Simulation summary

Task: estimate the SevenNet-0 (machine-learned potential) result for Sc2TiO5 [Cmcm].
Answer: volume 13 Å³/atom

Q: What does PET-OMAD-S (machine-learned potential) give for the (110) face of Y4AgZn [P4/mmm] (7.5 Å thick)?
A: The surface energy is 0.9 J/m2.